| formula | symmetry | theory | net magnetization [μB/atom] |
|---|---|---|---|
| Hg3BeS4 | R-3 | r2SCAN+rVV10 | 0.0 |
| CsMnSe2 | I-4m2 | DFT (r2SCAN) | 1.0 |
| scheelite-type RbOsO4 | - | DFT (r2SCAN) | 0.0 |
| Hf2NbO6 | P2_1/c | hybrid DFT (HSE06) | 0.0 |
| vanadium(III) oxyfluoride | Fdd2 | r2SCAN+U | 0.0 |
| Na2Li4Co2O5 | Pmn21 | r2SCAN+U | 0.0 |
| TiMnRuGe | I-4m2 | DFT (r2SCAN) | 0.0 |
| GeV2S5 | P-1 | r2SCAN+rVV10 | 0.0 |